Computed values

When a neutral Ga interstitial in InGa3Sb4 (Amm2) (32-atom cell, from the pure elements) is calculated with RPBE (remark: doubtful: it includes the strain energy of another functional's geometry), the ΔE$_{f}$ is 1.88 eV.
We ran DFT-PBE on a neutral nickel interstitial (Ni$_\text{i}$) in CoNi$_{2}$TeO$_{6}$ (R3) (40-atom simulation cell, with respect to the elemental phases) (remark: doubtful) and found that its ΔE$_{f}$ is 2.20 eV.
When a neutral missing tantalum atom (VTa) (next to 3 S and 4 Se) in PdTa$_{2}$S$_{3}$Se$_{3}$ (Cm) (27-atom simulation cell, with respect to the elemental phases) is calculated with r2SCAN+D3(BJ), the ΔE$_{f}$ is 6.27 eV.
We ran DFT-r2SCAN on a neutral O vacancy in SnO2 (P3221) (27-atom cell, Sn-rich) and found that its ΔE$_{f}$ is 0.15 eV.
When a neutral vacancy on the Mg sublattice in CaMgHf2P4 (P4/mmm, #123) (32-atom supercell, elemental reference states) is calculated with SevenNet-0 (machine-learned potential), the ΔE$_{f}$ is 2.34 eV.
When neutral tungsten on the selenium site (WSe) in WMoSeTe$_{3}$ (P3m1) (24-atom simulation cell, with respect to the elemental phases) is calculated with rev-vdW-DF2, the ΔE$_{f}$ is 5.29 eV.
We ran MACE-MPA-0 (machine-learned potential) on a neutral Ag-on-Na antisite in LiNaAg2O2 (C2/c) (24-atom cell, from the pure elements) and found that its ΔE$_{f}$ is 1.60 eV.
When neutral carbon on the germanium site (CGe) (site 1 of 5) in SnSi$_{5}$Ge$_{5}$C (Pm) (24-atom simulation cell, with respect to the elemental phases) is calculated with DFT-PBE (remark: doubtful: it includes the strain energy of another functional's geometry), the ΔE$_{f}$ is 1.74 eV.
We ran r2SCAN+rVV10 on a neutral missing cadmium atom (VCd) in CdZnSiO$_{4}$ (I2$_{1}$2$_{1}$2$_{1}$) (28-atom simulation cell, with respect to the elemental phases) (remark: doubtful: it includes the strain energy of another functional's geometry) and found that its ΔE$_{f}$ is 6.26 eV.
We ran DFT-r2SCAN on a neutral missing silicon atom (VSi) (next to 1 Co, 3 Ni and 5 Ti) in Ti$_{2}$CoNiSi$_{2}$ (Pmn2$_{1}$) (24-atom simulation cell, with respect to the elemental phases) (remark: doubtful: it includes the strain energy of another functional's geometry) and found that its ΔE$_{f}$ is 3.81 eV.
When a neutral missing nitrogen atom (VN) (next to 3 Ge) in Ge$_{5}$SiN$_{8}$ (I$\bar{4}$) (28-atom simulation cell, with respect to the elemental phases) is calculated with PET-OMat-S (machine-learned potential), the ΔE$_{f}$ is 2.15 eV.
We ran DFT-PBEsol on a neutral missing silicon atom (VSi) (site 4 of 5) in Si$_{5}$C (P$\bar{6}$m2) (Si-rich limit, 36-atom supercell) and found that its ΔE$_{f}$ is 1.40 eV.
When a neutral silver interstitial (Ag$_\text{i}$) in AgP$_{2}$ (P2$_{1}$/c) (P-rich limit, 24-atom supercell) is calculated with rSCAN (remark: doubtful: it includes the strain energy of another functional's geometry), the ΔE$_{f}$ is 2.36 eV.
When a neutral missing platinum atom (VPt) (next to 4 La, 4 Pd and 4 Pt) in La$_{2}$Pt$_{3}$Pd$_{3}$ (P$\bar{4}$m2) (32-atom simulation cell, with respect to the elemental phases) is calculated with DFT (LDA), the ΔE$_{f}$ is 1.21 eV.
When a neutral missing aluminum atom (VAl) in HAlO$_{2}$ (Cmc2$_{1}$) (32-atom simulation cell, with respect to the elemental phases) is calculated with rev-vdW-DF2, the ΔE$_{f}$ is 12.73 eV.
When a neutral missing ruthenium atom (VRu) in MoRu (P$\bar{6}$m2) (Mo-rich limit, 36-atom supercell) is calculated with PET-OMat-S (machine-learned potential), the ΔE$_{f}$ is 2.72 eV.
We ran MACE-MPA-0 (machine-learned potential) on a neutral missing sulfur atom (VS) in WSSe (P$\bar{3}$m1) (+1.5% biaxial strain in the (0001) plane of the ordered structure, 24-atom supercell, referenced to the pure elements) (remark: doubtful: it includes the strain energy of another functional's geometry) and found that its ΔE$_{f}$ is 3.12 eV.
We ran DFT-PBE on the neutral vacancy (VCu) in Cu (27-atom simulation cell, with respect to the elemental phases) (remark: doubtful: it includes the strain energy of another functional's geometry) and found that its ΔE$_{f}$ is 1.09 eV. As measured, Cu (Fm-3m) has a vacancy formation energy of 1.28 eV (monovacancy).
When a neutral missing nickel atom (VNi) (site 1 of 2) in Ni$_{2}$Si (Pnma) (Si-rich limit, 24-atom supercell) is calculated with optB88-vdW, the ΔE$_{f}$ is 0.43 eV.
We ran DFT-r2SCAN on a neutral missing nitrogen atom (VN) (site 1 of 3) in HfZrTiN$_{3}$ (Imm2) (30-atom simulation cell, with respect to the elemental phases) (remark: doubtful: it includes the strain energy of another functional's geometry) and found that its ΔE$_{f}$ is 3.58 eV.
We ran DFT-PBE on a neutral missing nitrogen atom (VN) in willemite-II Si$_{3}$N$_{4}$ (I$\bar{4}$3d) (Si-rich limit, 28-atom supercell) and found that its ΔE$_{f}$ is 3.42 eV.
We ran PBE+D3(BJ) on neutral molybdenum on the tungsten site (MoW) in WMoSe$_{4}$ (P$\bar{6}$m2) (24-atom simulation cell, with respect to the elemental phases) and found that its ΔE$_{f}$ is -0.39 eV.
We ran vdW-DF2 on neutral fluorine at an interstitial site (F$_\text{i}$) in WZrSb$_{2}$Cl$_{2}$ (P$\bar{6}$m2) (24-atom simulation cell, with respect to the elemental phases) (remark: doubtful: it includes the strain energy of another functional's geometry) and found that its ΔE$_{f}$ is -2.41 eV.
We ran DFT-PBEsol on a neutral tungsten interstitial (W$_\text{i}$) in W (32-atom simulation cell, with respect to the elemental phases) and found that its ΔE$_{f}$ is 12.85 eV.
When a neutral missing silicon atom (VSi) (site 1 of 2) in GeSi$_{5}$N$_{8}$ (I$\bar{4}$) (28-atom simulation cell, with respect to the elemental phases) is calculated with DFT-PBE, the ΔE$_{f}$ is 10.12 eV.
We ran MACE-MPA-0 (machine-learned potential) on neutral tantalum on the aluminum site (TaAl) (site 6 of 6) in TiTa$_{2}$NbAl$_{12}$ (Pmmm) (32-atom simulation cell, with respect to the elemental phases) and found that its ΔE$_{f}$ is 1.37 eV.
We ran DFT-PBE on a neutral missing cobalt atom (VCo) in B2 CoAl (Co-rich limit, 32-atom supercell) and found that its ΔE$_{f}$ is 1.29 eV.
We ran PET-OMat-S (machine-learned potential) on a neutral missing hafnium atom (VHf) in Hf$_{2}$CN (R$\bar{3}$m) (28-atom simulation cell, with respect to the elemental phases) and found that its ΔE$_{f}$ is 4.75 eV.
We ran DFT-r2SCAN on a neutral missing aluminum atom (VAl) in zincblende AlP (F$\bar{4}$3m) (P-rich limit, 54-atom supercell) (remark: doubtful) and found that its ΔE$_{f}$ is 4.00 eV.
We ran SCAN on a neutral missing germanium atom (VGe) (next to 4 Ge) in Ge$_{2}$SiC (Cm) (32-atom simulation cell, with respect to the elemental phases) (remark: doubtful: it includes the strain energy of another functional's geometry) and found that its ΔE$_{f}$ is 0.66 eV.
We ran PET-OMAD-S (machine-learned potential) on a neutral missing tungsten atom (VW) in TiWPd$_{2}$Si$_{4}$ (P4/mmm) (32-atom simulation cell, with respect to the elemental phases) and found that its ΔE$_{f}$ is 1.06 eV.
When a neutral vacancy on the Sn sublattice in HfSnTe4 (I-4, #82) (-1.2% biaxial (001) strain, 30-atom supercell, elemental reference states) is calculated with DFT-PBE, the ΔE$_{f}$ is 1.21 eV.